Compound	Space group	Case	Functional	Remark	Result
wurtzite AlN	P63mc	Sr on Al's site, charge 0, spin 1/2, about Cs symmetry, nucleus: Al with 4 N at 1.85 to 1.90 Å, 1.9 Å from the atom with the most spin, mean of 2 alike	r2SCAN on HSE06 geometries	the sign means little, as η is near 1	²⁷Al nuclear quadrupole coupling constant (NQCC) 5.44 MHz
alpha-alumina	-	Ru_i, charge +1, spin 1/2, about Ci symmetry, nucleus: Al with 6 O at 1.84 to 2.05 Å, 2.84 Å from the atom with the most spin, mean of 2 alike	HSE	-	²⁷Al nuclear quadrupole coupling constant (NQCC) -1.95 MHz; η_EFG 0.66; Voronoi spin population of the atom -0.001 electrons; p-orbital spin population in the atom's PAW sphere -0.001 electrons